| Compound | System | Functional | Remark | Result |
|---|---|---|---|---|
| an O vacancy with added S near the interface of amorphous HfO2 on amorphous InGa3Zn2O8 | 0.7 Å into the amorphous InGa3Zn2O8 from interface 1 | TASK | one site in one model; a metastable level in HSE06; the glass itself may hold the carrier; includes a wider rearrangement of the stack; an unsure charge correction; the same calculation in HSE06 missed its lab check | (+6/+5) charge transition level above the a-InGa3Zn2O8 VBM 2.61 eV |
| C_O defect near the interface between amorphous Al2O3 and the amorphous InGa3Zn2O8 beneath it | 1.8 Å into the amorphous InGa3Zn2O8 from interface 1 | HISS | one site in one model; a metastable level in HSE06; the glass itself may hold the carrier; includes a wider rearrangement of the stack; an unsure charge correction; the same calculation in HSE06 missed its lab check | (+4/+2) charge transition level above the a-InGa3Zn2O8 VBM 3.52 eV |